Calculations on Mg$_{2}$SeTe (110) in P4/mmm, no. 123 (t$_{film}$ = 11.4 Å) with r2SCAN+SOC (remark: doubtful: it includes the strain energy of another functional's geometry) yield a surface energy of 0.22 J/m². With PBEsol, we obtain for FeSbSe (010) in P2$_{1}$/c, no. 14 (t$_{film}$ = 12.1 Å) a surface energy of 1.16 J/m². With r2SCAN, we obtain for a (100) slab of titanium silicide (TiSi) in Cmmm, no. 65 (t$_{film}$ = 12.6 Å) a surface energy of 1.59 J/m². Calculations on the (001) surface of β-FeB in Pnma (7.9 Å film) with LDA (remark: doubtful: it includes the strain energy of another functional's geometry) yield a surface energy of 3.89 J/m². With PBEsol, we obtain for a (11$\bar{2}$0) slab of barium platinum telluride (BaPtTe) in P6$_{3}$/mmc, no. 194 (t$_{film}$ = 4.6 Å) a surface energy of 0.47 J/m². Calculations on UPS (100) in P4/nmm, no. 129 (t$_{film}$ = 3.7 Å) with LDA+SOC (remark: doubtful: it includes the strain energy of another functional's geometry) yield a surface energy of 1.39 J/m². Calculations on a (010) slab of silver tin selenide (Ag$_{2}$SnSe$_{3}$) in Imm2, no. 44 (t$_{film}$ = 18.9 Å) with HSE06 (remark: doubtful: it includes the strain energy of another functional's geometry) yield a surface energy of 0.15 J/m². Calculations on intermetallic AuAgCuIn$_{3}$ (110) in C2/m, no. 12 (t$_{film}$ = 4.7 Å) with vdW-DF-cx (remark: doubtful: it includes the strain energy of another functional's geometry) yield a surface energy of 0.92 J/m². With PBEsol, we obtain for a (11$\bar{2}$0) slab of niobium tungsten aluminum nitride (NbW$_{2}$AlN$_{4}$) in P3m1, no. 156 (t$_{film}$ = 6.0 Å) a surface energy of 1.61 J/m². With PET-OMat-S (machine-learned potential), we obtain for intermetallic TiNbWAl (110) in P4mm, no. 99 (t$_{film}$ = 11.5 Å) a surface energy of 2.20 J/m². With SevenNet-0 (machine-learned potential), we obtain for zincblende AlAs (110) in F$\bar{4}$3m, no. 216 (t$_{film}$ = 12.1 Å) a surface energy of 0.59 J/m². With PBEsol, we obtain for the (100) surface of In3Al2AsSb4 in I-4m2 (6.7 Å film) a surface energy of 0.53 J/m². Calculations on intermetallic Y$_{3}$NiZn$_{2}$Al$_{3}$ (10$\bar{1}$0) in P$\bar{6}$2m, no. 189 (t$_{film}$ = 6.0 Å) with SevenNet-0 (machine-learned potential) yield a surface energy of 1.06 J/m². With MACE-MPA-0 (machine-learned potential), we obtain for a (100)-oriented surface of HoFe2B2 in I4/mmm (t_film = 3.6 Å) a surface energy of 2.08 J/m². With WC, we obtain for a (11$\bar{2}$0) slab of copper chromium sulfide (CuCrS$_{2}$) in R3m, no. 160 (t$_{film}$ = 5.2 Å) (remark: doubtful: it includes the strain energy of another functional's geometry) a surface energy of 0.87 J/m². Calculations on a (10$\bar{1}$0) slab of scandium iridium antimonide (Sc$_{6}$IrSb$_{2}$) in P$\bar{6}$2m, no. 189 (t$_{film}$ = 19.8 Å) with r2SCAN+SOC (remark: doubtful: it includes the strain energy of another functional's geometry) yield a surface energy of 1.00 J/m².